First-principles data

Compound & Symmetry & System & Functional & max. atomic spin moment m_s [μ_B] \\
\hline
KRbTiCl5 & Pmmm & 1 + 1 superlattice & HSE06 & 0.885 \\
NpO2F2 & - & nanosheet, two layers, parallel, O over O & HSE06 & 1.121 \\